Calculated properties

1. single Cl-for-O substitution in an amorphous oxide with cation composition In:Ga:Zn = 1:3:6: DD-PBE0 (remark: a learned potential made the glass; not checked against measurements; some of its traps are shallow in r2SCAN, and may ionise in a larger cell) standard deviation over sites of the transition level (+1/-1) 0.44 eV
2. an O vacancy in amorphous In-Ga oxide (In:Ga = 2:1): r²SCAN (remark: a learned potential made the glass; not checked against measurements; the RPA puts such levels lower in energy; leaves out sites that trap nothing; some of its traps are shallow in r2SCAN, and may ionise in a larger cell) standard deviation over sites of the transition level (+2/0) 0.30 eV, standard deviation over sites of the transition level (+2/0, after any downhill hop at each charge) 0.26 eV, standard deviation over sites of the transition level (+2/0, with both charges kept at one site) 0.33 eV
3. F-doped amorphous In-Ga-O (one F_O, In:Ga = 1:2): HSE06 (remark: a learned potential made the glass; not checked against measurements; some sites trap no further electrons; some of its traps are shallow in r2SCAN, and may ionise in a larger cell) standard deviation over sites of the transition level (+1/-1) 0.32 eV
4. H_O in low-density a-InGaZnO₄ (5.53 g/cm³): r²SCAN (remark: a learned potential made the glass; not checked against measurements; the RPA puts such levels lower in energy; some of its traps are shallow in r2SCAN, and may ionise in a larger cell) standard deviation over sites of the transition level (+1/-1) 0.28 eV, standard deviation over sites of the transition level (+1/-1, after any downhill hop at each charge) 0.24 eV
5. H_i in a-In-Ga-Zn-O (In:Ga:Zn = 1:3:2): HISS (remark: a learned potential made the glass; not checked against measurements) standard deviation over sites of the transition level (+1/-1, counting only the hydride at -1) 0.14 eV
6. O_i in a-In-Ga-Zn-O (In:Ga:Zn = 5:1:3): HSE06 (relaxed in HSE06) (remark: a learned potential made the glass; not checked against measurements, and a related check on crystals missed) standard deviation over sites of the transition level (0/-2) 0.13 eV, standard deviation over sites of the transition level (0/-1) 0.19 eV, standard deviation over sites of the transition level (-1/-2) 0.24 eV, standard deviation over sites of the transition level above valence band (0/-2) 0.16 eV, standard deviation over sites of the transition level above valence band (0/-1) 0.22 eV, standard deviation over sites of the transition level above valence band (-1/-2) 0.25 eV
7. V_O in amorphous In-Ga-Zn-O (In:Ga:Zn = 4:1:1 at. ratio): r²SCAN (remark: a learned potential made the glass; not checked against measurements; the RPA puts such levels lower in energy; leaves out sites that trap nothing; some of its traps are shallow in r2SCAN, and may ionise in a larger cell) standard deviation over sites of the transition level (+2/0) 0.31 eV, standard deviation over sites of the transition level (+2/0, after any downhill hop at each charge) 0.29 eV, standard deviation over sites of the transition level (+2/0, with both charges kept at one site) 0.29 eV
8. H_i in a-In-Ga-Zn-O (In:Ga:Zn = 3:2:1): HSE06 (relaxed in HSE06) (remark: a learned potential made the glass; not checked against measurements; the RPA puts such levels lower in energy; some of its traps are shallow in r2SCAN, and may ionise in a larger cell) standard deviation over sites of the transition level (+1/-1) 0.22 eV, standard deviation over sites of the transition level (+1/-1, after any downhill hop at each charge) 0.20 eV
9. an O vacancy holding one H in amorphous Ga-Zn oxide (Ga:Zn = 5:1): HSE06 (relaxed in HSE06) (remark: a learned potential made the glass; not checked against measurements; the RPA puts such levels lower in energy) standard deviation over sites of the transition level (+1/-1) 0.27 eV, standard deviation over sites of the transition level (+1/-1, after any downhill hop at each charge) 0.22 eV
10. V_O-2H complex in a-GaZnO with Ga:Zn = 2:1: HSE06 (relaxed in HSE06) (remark: a learned potential made the glass; not checked against measurements; the RPA puts such levels lower in energy) standard deviation over sites of the transition level (+2/0) 0.23 eV, standard deviation over sites of the transition level (+2/0, after any downhill hop at each charge) 0.32 eV
11. an O vacancy in amorphous In-Ga-Zn oxide (In:Ga:Zn = 1:2:1): r²SCAN (remark: a learned potential made the glass; not checked against measurements; the RPA puts such levels lower in energy) standard deviation over sites of the transition level (+2/0) 0.36 eV, standard deviation over sites of the transition level (+2/0, after any downhill hop at each charge) 0.36 eV, standard deviation over sites of the transition level (+2/0, with both charges kept at one site) 0.32 eV
12. single Cl-for-O substitution in an amorphous oxide with cation composition In:Ga:Zn = 2:1:2: r²SCAN (remark: a learned potential made the glass; not checked against measurements; some of its traps are shallow in r2SCAN, and may ionise in a larger cell) standard deviation over sites of the transition level (+1/-1) 0.51 eV
13. oxygen vacancy (V_O) in amorphous indium zinc oxide with In:Zn = 1:1: HISS (remark: a learned potential made the glass; not checked against measurements; leaves out sites that trap nothing; some of its traps are shallow in r2SCAN, and may ionise in a larger cell) standard deviation over sites of the transition level (+2/0) 0.43 eV, standard deviation over sites of the transition level (+2/0, after any downhill hop at each charge) 0.37 eV, standard deviation over sites of the transition level (+2/0, with both charges kept at one site) 0.31 eV
14. V_O in amorphous In-Ga-Zn-O (In:Ga:Zn = 4:2:3 at. ratio): r²SCAN (remark: a learned potential made the glass; not checked against measurements; the RPA puts such levels lower in energy; leaves out sites that trap nothing; some of its traps are shallow in r2SCAN, and may ionise in a larger cell) standard deviation over sites of the transition level (+2/0) 0.36 eV, standard deviation over sites of the transition level (+2/0, after any downhill hop at each charge) 0.29 eV, standard deviation over sites of the transition level (+2/0, with both charges kept at one site) 0.25 eV
15. interstitial H in amorphous In-Zn-O with an In/Zn atomic ratio of 5/1: r²SCAN (remark: a learned potential made the glass; not checked against measurements; the RPA puts such levels lower in energy) standard deviation over sites of the transition level (+1/-1, counting only the hydride at -1) 0.20 eV
16. single Cl-for-O substitution in an amorphous oxide with cation composition In:Ga:Zn = 2:3:1: HISS (remark: a learned potential made the glass; not checked against measurements; some of its traps are shallow in r2SCAN, and may ionise in a larger cell) standard deviation over sites of the transition level (+1/-1) 0.45 eV
17. an O vacancy in amorphous In-Zn oxide (In:Zn = 1:5): DD-PBE0 (remark: a learned potential made the glass; not checked against measurements; some of its traps are shallow in r2SCAN, and may ionise in a larger cell) standard deviation over sites of the transition level (+2/0) 0.34 eV, standard deviation over sites of the transition level (+2/0, after any downhill hop at each charge) 0.32 eV, standard deviation over sites of the transition level (+2/0, with both charges kept at one site) 0.30 eV
18. single F-for-O substitution in an amorphous oxide with cation composition In:Ga:Zn = 1:4:1: DD-PBE0 (remark: a learned potential made the glass; not checked against measurements; some of its traps are shallow in r2SCAN, and may ionise in a larger cell) standard deviation over sites of the transition level (+1/-1) 0.22 eV
19. substitutional N at the O site in amorphous Ga₂O₃: r²SCAN (remark: a learned potential made the glass; not checked against measurements, and a related check on crystals missed; a single hole may be bound too weakly) standard deviation over sites of the transition level (+1/0) 0.50 eV, standard deviation over sites of the transition level (0/-1) 0.22 eV, standard deviation over sites of the transition level above valence band (+1/0) 0.52 eV, standard deviation over sites of the transition level above valence band (0/-1) 0.25 eV
20. Cl-doped amorphous In-Zn-O (one Cl_O, In:Zn = 2:1): DD-PBE0 (remark: a learned potential made the glass; not checked against measurements; some sites trap no further electrons; some of its traps are shallow in r2SCAN, and may ionise in a larger cell) standard deviation over sites of the transition level (+1/-1) 0.43 eV